DFT results

Formula  Symmetry  System  Theory  Result
Ga3Ag6Ca2  P-62m, hexagonal  -  r2SCAN  plasma frequency 4.45 eV; √⟨v_F²⟩ 5.95 ×10⁵ m/s; ρ_0λ product 16.5 ×10⁻¹⁶ Ω m²; smallest intraband plasma frequency 4.17 eV; maximum plasma energy ħω_p 4.95 eV; product of bulk resistivity and mean free path (ρ_0λ) along the optimal axis 13.1 ×10⁻¹⁶ Ω m²
La2Ru4IrB4  Fmmm  193Ir Mössbauer spectrum  r2SCAN  Ir isomer shift δ (vs. Ir metal) 0.51 mm/s
perovskite NdRhO3  Pnma  -  r2SCAN  average Bader charge of Nd 2.22 e; average Bader charge of Rh 1.30 e; average Bader charge of O -1.17 e
Cu12Hf  I4/mmm, tetragonal  -  r2SCAN  V/N 12 Å3/atom